Simulation summary

With LAK ΔSCF on r2SCAN geometries, we obtain for an O atom (bonded to 2 Hf at 2.18 to 2.22 Å and 2 Mo at 2.19 to 2.25 Å; 1.7 Å into the monoclinic HfO2(010) from the electrode's outer plane) in a stack of monoclinic HfO2(010) sandwiched between Mo(110) electrodes with 5.6 additional O atoms/nm² (remark: atoms' shifts narrowly missed their lab check; one small model of the interface; the shift's zero is unsure by a few tenths of an eV) an O 1s BE shift (reference: mean peak position in monoclinic HfO2(010), 3–5.5 Å from the metal) of -0.50 eV.
With HSE06 ΔSCF on r2SCAN geometries, we obtain for an O atom (of a hydroxyl; neighbours In at 2.19 Å (which has 6 O), In at 2.20 Å (6 O), Zn at 2.27 Å (4 O); H at 0.981 Å; 0.98 Å from the defect) at interstitial H (charge +1; as a hydroxyl; nearest metals In at 2.6 Å, In at 2.6 Å, Zn at 2.8 Å, Ga at 3.0 Å and Ga at 3.0 Å) in amorphous InGaZnO4 of low density (5.53 g/cm³) (remark: a learned potential made the glass; without the cell's charged background, about 0.2 eV higher per unit of positive charge) an O 1s core-level binding energy shift relative to the O average in the defect-free film of 1.81 eV.